Simulation summary

* reaction RuO(tmm)* → RuO* + tmm* on Ru(10-11), tmm: trimethylenemethane: rev-vdW-DF2 (remark: DFT didn't follow the whole path) breaking Ru-C bond distance at the TS 2.33 angstrom, magnitude of the TS imaginary frequency with the slab atoms held fixed 129 cm^-1, q_Bader(ads) at the TS -1.04 e, change in forward activation energy on including zero-point energy -0.03 eV